First-principles data

Compound & System & Functional & Remark & Initial-state In 1s binding-energy shift (relative to its element's mean in the defect-free film) [eV] & Initial-state In 1s binding-energy shift (relative to the same atom without the defect) [eV] \\
\hline
amorphous InGaZnO4 (cooled at 270 K/ps) & In atom (bonded to 6 O; 3.54 Å from the defect) at interstitial H (charge -1; as a hydroxyl; nearest metals Zn at 2.6 Å, In at 2.7 Å, In at 2.7 Å, In at 2.7 Å and In at 2.9 Å) & r²SCAN & not checked against measurements; a learned potential made the glass; it may ionize in a larger cell; metals trap two of the electrons, and in HSE06 such forms are almost never as stable as charge +1; without the cell's charged background, about 0.2 eV higher per unit of positive charge; with the core hole its sign may differ & -0.08 & 0.07 \\
non-crystalline In–Ga–Zn oxide with [In]:[Ga]:[Zn] = 1:3:6 & In atom (bonded to 4 O; to 5 O without the defect; 3.06 Å from the defect) at an O vacancy holding two H (charge +2; as one H on metal and a hydroxyl; the missing O was bonded to 1 In, 1 Ga and 2 Zn; nearest metals Ga at 1.9 Å, Zn at 2.0 Å, Zn at 2.2 Å, In at 3.1 Å and Ga at 3.5 Å) & r²SCAN & not checked against measurements; a learned potential made the glass; without the cell's charged background, about 0.2 eV higher per unit of positive charge; with the core hole its sign may differ & 0.85 & 0.56 \\
non-crystalline In–Ga–Zn oxide with [In]:[Ga]:[Zn] = 10:1:1 & In atom (with a share of the trapped electrons; neighbours O at 2.08, 2.11 and 2.17 Å; nearest metal In at 2.69 Å; 2.64 Å from the defect) at an O vacancy holding one H (charge -1; as H on metal; the missing O was bonded to 3 In; nearest metals In at 2.1 Å, In at 2.2 Å, In at 2.3 Å, In at 2.6 Å and In at 3.6 Å) & r²SCAN & not checked against measurements; a learned potential made the glass; it may ionize in a larger cell; metals trap two of the electrons, and in HSE06 such forms are almost never as stable as charge +1; without the cell's charged background, about 0.2 eV higher per unit of positive charge; with the core hole its sign may differ & 0.33 & 0.16 \\
amorphous InZnO_x (In/Zn = 5/1) & In atom (bonded to 6 O; 2.55 Å from the defect) at interstitial H (charge -1; as a hydroxyl; nearest metals Zn at 2.1 Å, In at 2.5 Å, In at 2.5 Å, In at 2.6 Å and In at 3.2 Å) & r²SCAN & not checked against measurements; a learned potential made the glass; it may ionize in a larger cell; metals trap two of the electrons, and in HSE06 such forms are almost never as stable as charge +1; without the cell's charged background, about 0.2 eV higher per unit of positive charge; with the core hole its sign may differ & -0.08 & 0.05 \\
amorphous In-Ga-Zn oxide (In:Ga:Zn = 4:1:1) & In atom (bonded to 5 O; to 6 O without the defect; 2.56 Å from the defect) at an O vacancy holding one H (charge +1; as H on metal; the missing O was bonded to 2 In, 1 Ga and 1 Zn; nearest metals Ga at 2.0 Å, Zn at 2.2 Å, In at 2.4 Å, In at 2.6 Å and In at 2.8 Å) & r²SCAN & not checked against measurements; a learned potential made the glass; without the cell's charged background, about 0.2 eV higher per unit of positive charge; with the core hole its sign may differ & 0.17 & 0.31 \\
non-crystalline In–Ga–Zn oxide with [In]:[Ga]:[Zn] = 5:1:6 & In atom (bonded to 5 O; 3.72 Å from the defect) at an O vacancy holding one H (charge +1; as H on metal; the missing O was bonded to 1 In, 1 Ga and 1 Zn; nearest metals Zn at 1.8 Å, Ga at 2.0 Å, In at 2.7 Å, Zn at 3.3 Å and Zn at 3.4 Å) & r²SCAN & not checked against measurements; a learned potential made the glass; without the cell's charged background, about 0.2 eV higher per unit of positive charge; with the core hole its sign may differ & -0.14 & -0.18 \\
non-crystalline In–Ga–Zn oxide with [In]:[Ga]:[Zn] = 1:3:2 & In atom (bonded to 5 O; 2.68 Å from the defect) at interstitial H (charge +1; as a hydroxyl; nearest metals Ga at 2.3 Å, Zn at 2.7 Å, In at 2.7 Å, Ga at 2.9 Å and In at 2.9 Å) & r²SCAN & not checked against measurements; a learned potential made the glass; without the cell's charged background, about 0.2 eV higher per unit of positive charge; with the core hole its sign may differ & 0.29 & 0.17 \\
amorphous InZnO_x (In/Zn = 2/1) & In atom (with a share of the trapped electrons; neighbours O at 2.21, 2.21, 2.26, 2.30 and 2.37 Å; nearest metal In at 3.22 Å; 1.79 Å from the defect) at an O vacancy (charge 0; the missing O was bonded to 3 In; nearest metals In at 1.7 Å, In at 1.8 Å, In at 2.8 Å, In at 3.3 Å and In at 3.7 Å) & r²SCAN & not checked against measurements; a learned potential made the glass; with the core hole its sign may differ & 0.72 & 0.33 \\
amorphous InGaO_x (In/Ga = 2/1) & In atom (neighbours O at 2.16, 2.20, 2.24, 2.24 and 2.27 Å; H at 1.90 Å; nearest metal In at 3.27 Å; 1.9 Å from the defect) at an O vacancy holding two H (charge +2; as one H on metal and a hydroxyl; the missing O was bonded to 4 In; nearest metals In at 2.1 Å, In at 2.2 Å, In at 2.3 Å, In at 2.6 Å and In at 3.6 Å) & r²SCAN & not checked against measurements; a learned potential made the glass; without the cell's charged background, about 0.2 eV higher per unit of positive charge; with the core hole its sign may differ & 0.32 & 0.25 \\
non-crystalline In–Ga–Zn oxide with [In]:[Ga]:[Zn] = 2:1:1 & In atom (bonded to 6 O; 2.82 Å from the defect) at interstitial H (charge +1; as a hydroxyl; nearest metals Zn at 2.5 Å, Ga at 2.5 Å, In at 2.6 Å, Ga at 2.7 Å and In at 2.8 Å) & r²SCAN & not checked against measurements; a learned potential made the glass; without the cell's charged background, about 0.2 eV higher per unit of positive charge; with the core hole its sign may differ & -0.10 & -0.14 \\
amorphous InGaO_x (In/Ga = 1/1) & In atom (bonded to 6 O; 3.08 Å from the defect) at interstitial H (charge +1; as a hydroxyl; nearest metals Ga at 2.4 Å, In at 2.7 Å, Ga at 3.0 Å, Ga at 3.0 Å and In at 3.1 Å) & r²SCAN & not checked against measurements; a learned potential made the glass; without the cell's charged background, about 0.2 eV higher per unit of positive charge; with the core hole its sign may differ & -0.36 & -0.05 \\
amorphous InGaO_x (In/Ga = 3/1) & In atom (bonded to 5 O; 2.45 Å from the defect) at interstitial H (charge -1; as a hydroxyl; nearest metals In at 2.4 Å, In at 2.5 Å, In at 2.6 Å, Ga at 2.9 Å and In at 2.9 Å) & r²SCAN & not checked against measurements; a learned potential made the glass; it may ionize in a larger cell; metals trap two of the electrons, and in HSE06 such forms are almost never as stable as charge +1; without the cell's charged background, about 0.2 eV higher per unit of positive charge; with the core hole its sign may differ & 0.07 & 0.13 \\
amorphous InZnO_x (In/Zn = 1/1) & In atom (bonded to 6 O; 3.43 Å from the defect) at interstitial H (charge -1; as H on metal; nearest metals Zn at 1.7 Å, In at 1.8 Å, Zn at 2.5 Å, In at 2.8 Å and Zn at 3.3 Å) & r²SCAN & not checked against measurements; a learned potential made the glass; usually not the lowest form at this charge; without the cell's charged background, about 0.2 eV higher per unit of positive charge; with the core hole its sign may differ & -0.01 & -0.04 \\
amorphous In-Ga-Zn oxide (In:Ga:Zn = 3:1:2) & In atom (neighbours O at 2.13, 2.22, 2.24, 2.27 and 2.48 Å; H at 1.74 Å; nearest metal Zn at 3.16 Å; 1.74 Å from the defect) at interstitial H (charge -1; as H on metal; nearest metals In at 1.7 Å, In at 3.1 Å, In at 3.3 Å, Ga at 3.6 Å and Zn at 3.7 Å) & r²SCAN & not checked against measurements; a learned potential made the glass; usually not the lowest form at this charge; without the cell's charged background, about 0.2 eV higher per unit of positive charge; with the core hole its sign may differ & -0.09 & -0.35 \\
amorphous In-Ga-Zn oxide (In:Ga:Zn = 3:1:1) & In atom (with a share of the trapped electrons; neighbours O at 2.12, 2.16, 2.33 and 2.39 Å; nearest metal Ga at 2.64 Å; 2.3 Å from the defect) at an O vacancy holding one H (charge -1; as H on metal; the missing O was bonded to 2 In and 2 Zn; nearest metals Zn at 2.0 Å, In at 2.3 Å, In at 2.4 Å, Ga at 2.5 Å and Zn at 2.6 Å) & r²SCAN & not checked against measurements; a learned potential made the glass; it may ionize in a larger cell; metals trap two of the electrons, and in HSE06 such forms are almost never as stable as charge +1; without the cell's charged background, about 0.2 eV higher per unit of positive charge; with the core hole its sign may differ & 0.29 & -0.09 \\
non-crystalline In–Ga–Zn oxide with [In]:[Ga]:[Zn] = 2:1:2 & In atom (bonded to 4 O; to 5 O without the defect; 3.95 Å from the defect) at interstitial H (charge -1; as H on metal; nearest metals Zn at 1.6 Å, In at 2.1 Å, Zn at 2.5 Å, Ga at 2.5 Å and Zn at 3.2 Å) & r²SCAN & not checked against measurements; a learned potential made the glass; usually not the lowest form at this charge; includes a lasting rearrangement of the glass; without the cell's charged background, about 0.2 eV higher per unit of positive charge; with the core hole its sign may differ & 0.53 & 0.28 \\
In$_2$O$_3$ in the amorphous state & In atom (bonded to 5 O; 3.90 Å from the defect) at interstitial H (charge +1; as a hydroxyl; nearest metals In at 2.6 Å, In at 2.6 Å, In at 2.6 Å, In at 3.1 Å and In at 3.5 Å) & r²SCAN & not checked against measurements; a learned potential made the glass; without the cell's charged background, about 0.2 eV higher per unit of positive charge; with the core hole its sign may differ & -0.18 & 0.00 \\
amorphous InZnO_x (In/Zn = 1/2) & In atom (bonded to 4 O and 1 H; to 5 O without the defect; 2.13 Å from the defect) at interstitial H (charge -1; as H on metal; nearest metals Zn at 1.7 Å, Zn at 1.8 Å, In at 2.1 Å, Zn at 3.1 Å and Zn at 3.7 Å) & r²SCAN & not checked against measurements; a learned potential made the glass; usually not the lowest form at this charge; without the cell's charged background, about 0.2 eV higher per unit of positive charge; with the core hole its sign may differ & 0.36 & -0.19 \\
amorphous In-Zn oxide (In:Zn = 1:3) & In atom (with a share of the trapped electrons; neighbours O at 2.09, 2.22, 2.28 and 2.34 Å; nearest metal In at 2.88 Å; 2.95 Å from the defect) at interstitial H (charge -1; as a hydroxyl; nearest metals Zn at 2.3 Å, Zn at 2.3 Å, Zn at 2.4 Å, Zn at 2.5 Å and Zn at 2.7 Å) & r²SCAN & not checked against measurements; a learned potential made the glass; it may ionize in a larger cell; metals trap two of the electrons, and in HSE06 such forms are almost never as stable as charge +1; includes a lasting rearrangement of the glass; without the cell's charged background, about 0.2 eV higher per unit of positive charge; with the core hole its sign may differ & 0.37 & 0.38 \\
non-crystalline In–Ga–Zn oxide with [In]:[Ga]:[Zn] = 3:2:1 & In atom (bonded to 5 O; 2.85 Å from the defect) at an O vacancy holding one H (charge -1; as H on metal; the missing O was bonded to 3 In and 1 Ga; nearest metals Ga at 2.0 Å, In at 2.3 Å, In at 2.3 Å, In at 2.8 Å and Zn at 3.5 Å) & r²SCAN & not checked against measurements; a learned potential made the glass; it may ionize in a larger cell; metals trap two of the electrons, and in HSE06 such forms are almost never as stable as charge +1; includes a lasting rearrangement of the glass; without the cell's charged background, about 0.2 eV higher per unit of positive charge; with the core hole its sign may differ & -0.02 & -0.22 \\
non-crystalline In–Ga–Zn oxide with [In]:[Ga]:[Zn] = 5:1:3 & In atom (bonded to 7 O; to 6 O without the defect; 2.54 Å from the defect) at interstitial H (charge -1; as H on metal; nearest metals In at 1.9 Å, In at 1.9 Å, In at 2.5 Å, In at 2.8 Å and Zn at 3.3 Å) & r²SCAN & not checked against measurements; a learned potential made the glass; usually not the lowest form at this charge; without the cell's charged background, about 0.2 eV higher per unit of positive charge; with the core hole its sign may differ & 0.32 & 0.05 \\